{"formula": "β-Si3N4(0001) with 6.0 Cl and 6.0 NH per nm²", "case": "reaction N-H* + HfCp(NMe2)3 → N-Hf(C5H5)(NMe2)2* + HNMe2 (HfCp(NMe2)3 = (cyclopentadienyl)tris(dimethylamido)hafnium), 1.50 nm² cell, gas at 10 Pa", "xc": "transition-state theory on optB88-vdW//r²SCAN+rVV10", "remark": "r2SCAN+rVV10 missed its lab check on sticking probabilities; a higher saddle may lie on the way; an unconfirmed saddle; an upper limit; with estimated vibrations", "log10 of the forward rate constant from the adsorbed state (s⁻¹) at 250 °C": -23.8}
{"formula": "bare W(110) surface", "case": "reaction [C6H5N]H* + MoO2(acac)2 → [C6H5N]MoO2(acac)* + Hacac (MoO2(acac)2 = bis(acetylacetonato)dioxomolybdenum) at a full inhibitor layer of aniline (bound by aniline → C6H6N* + ½ H2; 2.7 per nm²), 1.48 nm² supercell, gas pressure 10 Pa", "xc": "transition-state theory on optB88-vdW//r²SCAN+rVV10", "remark": "not checked against measurements; from a constrained structure, not a true saddle; with estimated vibrations", "log10 of the forward rate constant from the adsorbed state (s⁻¹) at 250 °C": -2.4}
{"formula": "clean TiN (100) facet", "case": "reaction [C5H7O2]* + WF6 → F* + [C5H7O2]WF5* at a full inhibitor layer of acetylacetone (enol) (bound by Hacac → C5H7O2* + ½ H2; 3.4 per nm²), less one molecule per cell,, 1.78 nm² supercell, gas pressure 10 Pa", "xc": "transition-state theory on optB88-vdW//r²SCAN+rVV10", "remark": "not checked against measurements; from a constrained structure, not a true saddle; its electronic state is in doubt; the adsorbed precursor is ionized, so this holds only at about one per cell; with estimated vibrations", "log10 of the forward rate constant from the adsorbed state (s⁻¹) at 400 °C": 5.5}
{"formula": "Ru(0001), with a full layer of H in fcc hollows", "case": "reaction Hf(NMe2)4 → Hf(NMe2)3* + NMe2* (Hf(NMe2)4 = tetrakis(dimethylamido)hafnium), 1.01 nm² cell, gas at 10 Pa", "xc": "transition-state theory on rev-vdW-DF2//r²SCAN+rVV10", "remark": "this method missed its lab check on sticking probabilities; another reaction may be faster; from a constrained structure, not a true saddle; with estimated vibrations", "log10 of the forward rate constant from the adsorbed state (s⁻¹) at 250 °C": 7.1}
{"formula": "bare Co(0001) surface", "case": "reaction MoCl5 → MoCl4* + Cl* at a full inhibitor layer of trimethoxy(propyl)silane (bound by Si(nPr)(OMe)3 → SiC6H15O3* + ½ H2; 1.4 per nm²), less one molecule per cell,, 1.47 nm² supercell, gas pressure 10 Pa", "xc": "transition-state theory on rev-vdW-DF2//r²SCAN+rVV10", "remark": "not checked against measurements; an unconfirmed saddle; its electronic state is in doubt; with estimated vibrations", "log10 of the forward rate constant from the adsorbed state (s⁻¹) at 400 °C": 11.1}
{"formula": "bare Cu(111) surface", "case": "reaction Ru(tmm)(CO)3 → Ru(tmm)(CO)2* + CO* (Ru(tmm)(CO)3 = tricarbonyl(trimethylenemethane)ruthenium) at a full inhibitor layer of p-toluidine (bound by toluidine → C7H8N* + ½ H2; 4.0 per nm²), less one molecule per cell,, 1.48 nm² supercell, gas pressure 10 Pa", "xc": "transition-state theory on optB88-vdW//r²SCAN+rVV10", "remark": "not checked against measurements; from a constrained structure, not a true saddle; the inhibitors move aside, over an unknown barrier; the top may be a constrained point on the way into the layer; with estimated vibrations", "log10 of the forward rate constant from the adsorbed state (s⁻¹) at 250 °C": 4.5, "log10(k_−1/s⁻¹) for the reverse step at 250 °C": 4.9, "lg(rf / s⁻¹) per site, reverse reaction excluded, T = 250 °C": -2.4}
{"formula": "amorphous InGaZnO4 with 6.9 OH per 100 Å² of surface", "case": "reaction [C6H6N]* + Ru(tmm)(CO)3 → [C6H6N]Ru(tmm)(CO)2* + CO (Ru(tmm)(CO)3 = tricarbonyl(trimethylenemethane)ruthenium) at a full inhibitor layer of aniline (bound by aniline + OH* → C6H6N* + H2O; 4.3 per nm²), 1.16 nm² supercell, gas pressure 10 Pa", "xc": "transition-state theory on optB88-vdW//r²SCAN+rVV10", "remark": "not checked against measurements; from a constrained structure, not a true saddle; one patch of a glass that a learned potential made; the slab has a lower form; with estimated vibrations", "log10 of the forward rate constant from the adsorbed state (s⁻¹) at 250 °C": -24.4}
{"formula": "amorphous Al2O3 with 7.2 OH per 100 Å² of surface", "case": "reaction Mo(CO)6 → Mo(CO)5* + CO at a full inhibitor layer of trimethoxy(phenyl)silane (bound by SiPh(OMe)3 + H* → SiC8H11O2* + CH4O; 1.8 per nm²), 1.11 nm² supercell, gas pressure 10 Pa", "xc": "transition-state theory on optB88-vdW//r²SCAN+rVV10", "remark": "not checked against measurements; one patch of a glass that a learned potential made; the slab has a lower form; with estimated vibrations", "log10 of the forward rate constant from the adsorbed state (s⁻¹) at 250 °C": -4.8}
{"formula": "amorphous TiO2 with 4.1 OH per nm², functionalized through O-H* + Mo(cht)(CO)3 → O-Mo(CO)3(cht·H)*, cht = cycloheptatriene", "case": "reaction Mo(CO)3(cht·H)* + H2 → MoH(CO)3* + cht·H2, 1.46 nm² supercell, gas pressure 10 Pa", "xc": "transition-state theory on HSE06-D3(BJ)//r²SCAN+rVV10", "remark": "not checked against measurements; one patch of a glass that a learned potential made; with estimated vibrations", "log10 of the forward rate constant from the adsorbed state (s⁻¹) at 250 °C": 2.2}
{"formula": "amorphous HfO2 with 6.7 OH per 100 Å² of surface", "case": "reaction O-[C3H9Si]* + GaCl3 → O-GaCl2* + [C3H9Si]Cl at a full inhibitor layer of (dimethylamino)trimethylsilane (bound by SiMe3(NMe2) + H* → SiC3H9* + C2H7N; 2.5 per nm²), 1.19 nm² supercell, gas pressure 10 Pa", "xc": "transition-state theory on rev-vdW-DF2//r²SCAN+rVV10", "remark": "not checked against measurements; one patch of a glass that a learned potential made; with estimated vibrations", "log10 of the forward rate constant from the adsorbed state (s⁻¹) at 250 °C": -4.6}
{"formula": "O-precovered Mo(110) (θ = 0.5 ML, threefold hollows, 2×1 structure)", "case": "reaction [C4H9S]* + Hf(NMe2)4 → NMe2* + [C4H9S]Hf(NMe2)3 (Hf(NMe2)4 = tetrakis(dimethylamido)hafnium) at a full inhibitor layer of butanethiol (bound by BuSH → C4H9S* + ½ H2; 5.0 per nm²), less one molecule per cell,, 1.82 nm² supercell, gas pressure 10 Pa", "xc": "transition-state theory on rev-vdW-DF2//r²SCAN+rVV10", "remark": "not checked against measurements; a higher saddle may lie on the way; an inhibitor lifts off the surface, over an unknown barrier; from a constrained structure, not a true saddle; the reference layer relaxed to a lower form; with estimated vibrations", "log10 of the forward rate constant from the adsorbed state (s⁻¹) at 250 °C": -24.3}
{"formula": "low-cristobalite SiO2(101) carrying 4.9 Si-H moieties per nm²", "case": "reaction HfCp(NMe2)3 → Hf(C5H5)(NMe2)2* + NMe2* (opening one of the surface's Si-O bonds; HfCp(NMe2)3 = (cyclopentadienyl)tris(dimethylamido)hafnium), 1.63 nm² supercell, gas pressure 10 Pa", "xc": "transition-state theory on ωB97M-V//r²SCAN+rVV10", "remark": "r2SCAN+rVV10 missed its lab check on sticking probabilities; a lower path may exist; with estimated vibrations", "log10 of the forward rate constant from the adsorbed state (s⁻¹) at 250 °C": -14.7}